First-principles data

With r2SCAN ΔSCF, we obtain for a Si atom (bonded to 3 O at 1.64 to 1.65 Å and 1 N at 1.67 Å; bonded to the added N; 3.6 Å into the amorphous SiO2 from the electrode's outer plane) at N on O's site (2.1 Å into the amorphous SiO2 from the electrode's outer plane) in a stack of amorphous HfO2 and amorphous SiO2 between TiN(001) electrodes with 1.7 more O per nm² (remark: atoms' shifts narrowly missed their lab check; one small model of the interface; the stack has a lower, rebuilt form; the oxide's binding energies are probably too high) a Si 2p CEBE (zero at EF, scale calibrated to one measured line) of 102.02 eV.